Simulation summary

1. Cs2MgGeTe4 (space group No. 121): DFT-r2SCAN density 4.634 g/cm³, mean nearest-neighbor separation 2.913 Å, unit-cell parameter a 9.224 Å, c lattice constant 7.355 Å, average distance from the Cs site to its 10 nearest neighbors 3.893 Å
2. CaGaAlS4 (space group No. 63): r2SCAN+rVV10 mean atomic volume 23 Å^3/atom
3. L12 TiIr3 (space group Pm-3m): PBEsol+DMFT max. long-lived d moment (PM state) 0.075 μ_B, largest unscreened (instantaneous) d-shell local moment 1.565 μ_B, ratio of the quasiparticle effective mass to the band mass 1.015
4. NbCu5 (space group No. 216), under 6 GPa pressure: WC electronic DOS in a window of about ±0.2 eV centered on the Fermi energy 0.471 states/eV per atom
5. FrCs3At4 (space group No. 229): DFT-HSE06 computed bandgap 3.6 eV
6. Y4SeO3F4 (space group No. 107): DFT-r2SCAN ΔHf -3.7 eV/atom
7. BaBeGeO4 (space group Cm): DFT-r2SCAN (remark: without LO-TO splitting) maximum zone-center phonon frequency (no LO-TO splitting) 886 cm^-1
8. BeCd3S2Te2 (space group No. 42): DFT-r2SCAN computed bandgap 1.2 eV
9. Sc3InO (space group No. 221): DFT-r2SCAN density 5.062 g/cm³, mean nearest-neighbor separation 2.401 Å, unit-cell parameter a 4.434 Å, average distance from the In site to its 12 nearest neighbors 3.135 Å
10. Nb3In (space group No. 123): DFT-r2SCAN Drude plasma energy ħω_p averaged over directions 3.831 eV, unscreened plasma energy in the basal plane 4.197 eV, c-axis Drude plasma frequency 2.965 eV, ρ × λ (directional average) 15.76 10⁻¹⁶ Ω m², (ρλ)_ab 13.62 10⁻¹⁶ Ω m², ρλ along the c-axis 22.97 10⁻¹⁶ Ω m²
11. Rb2TlI3 (space group No. 71), -0.75% (001) biaxial strain: evGW0@r2SCAN computed bandgap 5.6 eV
12. Ir2Zn3 (space group No. 164): BEEF-vdW (remark: without LO-TO splitting) maximum zone-center phonon frequency (no LO-TO splitting) 248 cm^-1
13. GaAlTe3 (space group No. 9): DFT-r2SCAN mean atomic volume 33 Å^3/atom
14. BeMg3Te4 (space group No. 8): HSE06+BSE RI at 589 nm (incl. excitons) 2.831
15. MgY2Rh (space group No. 123): DFT (LDA) ΔHf -0.5 eV/atom
16. Zn2ScPd3 (space group P4/mmm): DFT-PBEsol wavenumber of the lowest-lying optical phonon at the Brillouin zone centre (negative if imaginary) 90.73 cm^-1
17. ZrHfS3Te (space group P3m1): vdW-DF2 ΔHf -1.5 eV/atom
18. LaSc2In3 (space group No. 123): PBEsol+SOC electronic DOS in a window of about ±0.2 eV centered on the Fermi energy 0.636 states/eV per atom
19. Al4BAs3Sb2 (space group No. 160): PET-OMat-S (machine-learned potential) G_VRH 30.55 GPa, Hill-averaged Young's modulus 78.37 GPa, c11 94.87 GPa, c12 38.13 GPa, c13 35.94 GPa, c33 136.8 GPa
20. InGa3Te2Se2 (space group No. 160), +1% (0001) biaxial strain: r2SCAN+D3(BJ) computed bandgap 0.4 eV
21. Ag2AuIn (space group No. 216): PET-MAD-S 1.6 (machine-learned potential) ΔHf -0.1 eV/atom
22. CsRbK2OI2 (space group I4mm): SevenNet-l3i5 (machine-learned potential) G_VRH 3.63 GPa, Hill-averaged Young's modulus 9.92 GPa, c11 23.64 GPa, c12 11.12 GPa, c13 5.93 GPa, c33 19.66 GPa
23. NiAuPb2 (space group No. 164), -1.2% (10-10) biaxial strain: DFT (LDA) electronic DOS in a window of about ±0.2 eV centered on the Fermi energy 0.543 states/eV per atom, mean carrier speed at the Fermi energy 7.027 10⁵ m/s, ΔE vs. the undeformed cell 2.674 meV atom⁻¹, ⟨σ∥⟩ (tension positive) -1.627 GPa
24. Ba2Te2SeS (space group No. 1): HISS (remark: doubtful: the k-mesh, or the interpolation on it, may be too coarse) computed bandgap 1.4 eV
25. SnGe6Si (space group R3m): GAM electronic DOS in a window of about ±0.2 eV centered on the Fermi energy 0.027 states/eV per atom
26. La2C2N4ClF (space group No. 6): HSE06+BSE (remark: doubtful) Eb (lowest direct exciton) 0.806 eV, excitation energy of the lowest-lying bright excitonic state 4.003 eV, RI at 589 nm (incl. excitons) 2.187
27. CaAu2O4 (space group No. 88): DFT-PBEsol (remark: without LO-TO splitting) maximum zone-center phonon frequency (no LO-TO splitting) 623 cm^-1
28. ZnSiN2 (space group R-3m), +1.6% uniaxial strain along [0001]: mBJ me* 0.48 m_e
29. NiAl5 (space group No. 140): DFT-PBEsol mean atomic volume 15 Å^3/atom
30. CaTl2O2 (space group No. 166): r2SCAN+rVV10 me* 0.89 m_e
31. AgCuIn2Te4 (space group I-4), at 4 GPa: DFT-HSE06 (remark: without LO-TO splitting) maximum zone-center phonon frequency (no LO-TO splitting) 194 cm^-1
32. HfMoSe3Te (space group No. 156): rSCAN (remark: doubtful: it includes the strain energy of another functional's geometry) ΔHf -0.8 eV/atom